Task: estimate the PBEsol result for GaIn3Sc4Sr4 [No. 107] ([110] axis strained uniaxially by -2%).
Answer: wavenumber of the lowest-lying optical phonon at the Brillouin zone centre (negative if imaginary) 60.78 cm⁻¹

Q: What does r²SCAN give for CsCl-type RhIn [Pm-3m] (+1.6% biaxial strain in the (110) plane)?
A: The wavenumber of the lowest-lying optical phonon at the Brillouin zone centre (negative if imaginary) is 151.3 cm⁻¹.

Task: estimate the PBEsol result for ThNF [R-3m] (+2.25% biaxial strain in the (0001) plane).
Answer: wavenumber of the lowest-lying optical phonon at the Brillouin zone centre (negative if imaginary) 97.30 cm⁻¹

Task: estimate the r²SCAN result for TaSi2 (tantalum disilicide) [No. 70] (+2.25% shear, axes [100] and [001]).
Answer: wavenumber of the lowest-lying optical phonon at the Brillouin zone centre (negative if imaginary) 150.8 cm⁻¹

Q: What does HSE06 give for Au3Se4Ta [No. 215]?
A: The wavenumber of the lowest-lying optical phonon at the Brillouin zone centre (negative if imaginary) is 30.23 cm⁻¹.

Q: What does PBEsol give for CoIrLaZr2 [No. 63]?
A: The wavenumber of the lowest-lying optical phonon at the Brillouin zone centre (negative if imaginary) is 33.61 cm⁻¹.

Q: What does r²SCAN give for Au4HfMn [No. 12] (+1.5% shear, axes [010] and [100])?
A: The wavenumber of the lowest-lying optical phonon at the Brillouin zone centre (negative if imaginary) is 65.36 cm⁻¹.

Task: estimate the r²SCAN result for Cd5Hg3S8 [No. 156].
Answer: wavenumber of the lowest-lying optical phonon at the Brillouin zone centre (negative if imaginary) 15.82 cm⁻¹

Q: What does PBEsol give for AlAu4Mg3 [No. 123]?
A: The wavenumber of the lowest-lying optical phonon at the Brillouin zone centre (negative if imaginary) is 42.37 cm⁻¹, the e-ph resistivity at 300 K (I ∥ ab) is 8.119 uOhm cm, the phonon-limited electrical resistivity ρ_c at 300 K is 10.40 uOhm cm, the electron-phonon coupling constant λ is 0.499 and the average distance an electron travels between collisions at 300 K is 11.98 nm.

Q: What does r²SCAN+D3(BJ) give for CdI2-type silicon disulfide?
A: The wavenumber of the lowest-lying optical phonon at the Brillouin zone centre (negative if imaginary) is 241.4 cm⁻¹, the lattice thermal conductivity (κ_xx + κ_yy + κ_zz)/3 at 300 K is 25.42 W/m-K, the lattice thermal conductivity perpendicular to the c axis at 300 K is 36.70 W/m-K, the lattice contribution to the c-axis thermal conductivity at 300 K is 2.848 W/m-K and the isotopically pure lattice thermal conductivity κ_pure at 300 K, averaged over x, y and z is 25.78 W/m-K.

Q: What does SevenNet-l3i5 (machine-learned potential) give for MnFe2Ga [Fm-3m] (on the lattice of MnFe2Si)?
A: The wavenumber of the lowest-lying optical phonon at the Brillouin zone centre (negative if imaginary) is 114.2 cm⁻¹.

Q: What does PET-MAD-S 1.6 (machine-learned potential) give for Ca2NaP2Rb [No. 99]?
A: The wavenumber of the lowest-lying optical phonon at the Brillouin zone centre (negative if imaginary) is 25.26 cm⁻¹.

Task: estimate the PBEsol result for CoCuMo [No. 129].
Answer: wavenumber of the lowest-lying optical phonon at the Brillouin zone centre (negative if imaginary) 113.5 cm⁻¹

Q: What does PBEsol give for 6H-SiC [P63mc]?
A: The wavenumber of the lowest-lying optical phonon at the Brillouin zone centre (negative if imaginary) is 139.7 cm⁻¹, the lattice thermal conductivity (κ_xx + κ_yy + κ_zz)/3 at 300 K is 352.8 W/m-K, the lattice thermal conductivity perpendicular to the c axis at 300 K is 399.5 W/m-K, the lattice contribution to the c-axis thermal conductivity at 300 K is 259.4 W/m-K and the isotopically pure lattice thermal conductivity κ_pure at 300 K, averaged over x, y and z is 398.1 W/m-K.
In experiments on it, the thermal conductivity is 4.9 W/(cm K) (6H, 293 K, doping 1e17 cm-3), the thermal conductivity is 4.9 W/(cm K) (6H, in the basal plane, 298 K) and the thermal conductivity is 273 W/(m K) (6H, single crystal, along c, 300 K, semi-insulating).

Task: estimate the MACE-MPA-0 (machine-learned potential) result for MnMo2Ti [No. 216] (keeping the WMo2Mn lattice).
Answer: wavenumber of the lowest-lying optical phonon at the Brillouin zone centre (negative if imaginary) 181.5 cm⁻¹

Q: What does HSE06 give for K3Na6As2P [Immm] (-3% biaxial strain in the (010) plane)?
A: The wavenumber of the lowest-lying optical phonon at the Brillouin zone centre (negative if imaginary) is 68.45 cm⁻¹.

Q: What does r²SCAN give for SnSi5 [I-4m2] (+3.6% uniaxial strain along [110])?
A: The wavenumber of the lowest-lying optical phonon at the Brillouin zone centre (negative if imaginary) is 93.12 cm⁻¹, the lattice thermal conductivity (κ_xx + κ_yy + κ_zz)/3 at 300 K is 46.47 W/m-K, the lattice thermal conductivity perpendicular to the c axis at 300 K is 55.01 W/m-K and the isotopically pure lattice thermal conductivity κ_pure at 300 K, averaged over x, y and z is 50.88 W/m-K.

Q: What does LDA give for InTa3 [No. 123]?
A: The wavenumber of the lowest-lying optical phonon at the Brillouin zone centre (negative if imaginary) is 110.3 cm⁻¹.

Task: estimate the r²SCAN result for Pb5Se4Te [No. 166] (under biaxial strain of +2% in the (0001) plane).
Answer: wavenumber of the lowest-lying optical phonon at the Brillouin zone centre (negative if imaginary) -32.34 cm⁻¹

Task: estimate the r²SCAN result for Ca2InGaP2 [P4mm] (at 3 GPa).
Answer: wavenumber of the lowest-lying optical phonon at the Brillouin zone centre (negative if imaginary) 66.61 cm⁻¹

Task: estimate the HSE06 result for CsNa2RbSSe [No. 44].
Answer: wavenumber of the lowest-lying optical phonon at the Brillouin zone centre (negative if imaginary) 44.29 cm⁻¹

Q: What does r²SCAN give for AlGa4Sb6Sc [No. 156]?
A: The wavenumber of the lowest-lying optical phonon at the Brillouin zone centre (negative if imaginary) is 18.48 cm⁻¹.

Q: What does r²SCAN give for BaSnF6 [R-3m]?
A: The wavenumber of the lowest-lying optical phonon at the Brillouin zone centre (negative if imaginary) is -55.79 cm⁻¹, the mean electronic dielectric constant ε_∞ is 2.280, the long-wavelength refractive index n_∞ averaged over polarisation directions is 1.510 and the double refraction (n_e − n_o) is 0.029.

Task: estimate the MACE-MPA-0 (machine-learned potential) result for TaNb3 [Cmcm].
Answer: wavenumber of the lowest-lying optical phonon at the Brillouin zone centre (negative if imaginary) 90.49 cm⁻¹

Q: What does r²SCAN give for CuMn4Pd3 [No. 123] (remark: not the ground state)?
A: The wavenumber of the lowest-lying optical phonon at the Brillouin zone centre (negative if imaginary) is 75.90 cm⁻¹.

Q: What does PET-OMat-S (machine-learned potential) give for Ag3HfS4 [No. 215]?
A: The wavenumber of the lowest-lying optical phonon at the Brillouin zone centre (negative if imaginary) is 42.88 cm⁻¹.

Task: estimate the SevenNet-l3i5 (machine-learned potential) result for OY3Zr [No. 221].
Answer: wavenumber of the lowest-lying optical phonon at the Brillouin zone centre (negative if imaginary) 110.8 cm⁻¹

Q: What does PET-MAD-S 1.6 (machine-learned potential) give for CaIn4La [No. 44] ([100] axis strained uniaxially by -1%)?
A: The wavenumber of the lowest-lying optical phonon at the Brillouin zone centre (negative if imaginary) is 57.45 cm⁻¹.

Task: estimate the PET-OMat-S+D3(BJ) (machine-learned potential) result for As2Mg3NaPZn [No. 25].
Answer: wavenumber of the lowest-lying optical phonon at the Brillouin zone centre (negative if imaginary) 29.06 cm⁻¹

Task: estimate the MACE-MPA-0 (machine-learned potential) result for Cd3Hg2 [No. 12] (remark: doubtful: it relaxed to a cell whose proportions differ from the given one's by over 8%).
Answer: wavenumber of the lowest-lying optical phonon at the Brillouin zone centre (negative if imaginary) 39.79 cm⁻¹

Task: estimate the PET-OMAD-S (machine-learned potential) result for CdRh5 [No. 123].
Answer: wavenumber of the lowest-lying optical phonon at the Brillouin zone centre (negative if imaginary) 84.60 cm⁻¹

Task: estimate the PBEsol result for HgTe2Zn [No. 115] (under biaxial strain of -1.5% in the (001) plane).
Answer: wavenumber of the lowest-lying optical phonon at the Brillouin zone centre (negative if imaginary) 30.45 cm⁻¹, lattice thermal conductivity (κ_xx + κ_yy + κ_zz)/3 at 300 K 2.230 W/m-K, lattice thermal conductivity perpendicular to the c axis at 300 K 2.420 W/m-K, lattice contribution to the c-axis thermal conductivity at 300 K 1.851 W/m-K and isotopically pure lattice thermal conductivity κ_pure at 300 K, averaged over x, y and z 2.249 W/m-K